Computed values

Task: estimate the DFT-r2SCAN result for tetragonal K3Cu2Br6 [I4/mmm].
Answer: V/N 29.9 A^3/atom

Q: What does DFT-HSE06 give for orthorhombic ZrSe5 [Cmcm] (remark: without spin-orbit coupling)?
A: The calculated band gap is 0.00 eV.

Task: estimate the DFT-r2SCAN result for O in dilute solid solution in orthorhombic Ti3MoC3 [Cmcm].
Answer: enthalpy of solution of O substituting for C -4.87 eV, heat of solution of oxygen on the carbon sublattice at the solubility limit 0.41 eV and volume change per O atom substituting for C -0.7 Å3

Q: What does DFT-r2SCAN give for tetragonal AlRu2O6 [P4_2/mnm]?
A: The ΔHf is -1.73 eV/atom.

Q: What does DFT-r2SCAN give for orthorhombic CoPd2Te2 [Ibam]?
A: The mass per unit volume is 9.54 g/cm³, the formation energy ΔEcp relative to the most competing phases is 72 meV/atom, the cohesive energy is 3.72 eV/atom and the DOS at the Fermi level is 0.39 per eV per atom.

Task: estimate the DFT-r2SCAN result for the tetragonal GaBF4(110) surface [I-42m].
Answer: specific surface energy 0.02 J/m2

Q: What does DFT-PBEsol give for the (10-10) surface of Cr2GaC MAX phase [P63/mmc]?
A: The workfunction is 4.48 eV.

Task: estimate the DFT-r2SCAN result for the rhombohedral Co4Ga3Ge(2-1-10) surface [R-3m] (slab: large).
Answer: carbon adsorption energy calculated with the r²SCAN functional 3.114 eV